| Compound | Symmetry | Theory | ΔE$_{vac}$ across an isolated layer [eV] |
|---|---|---|---|
| hexagonal S2 Zn1 | No. 194 | r2SCAN+rVV10 | 0.00 |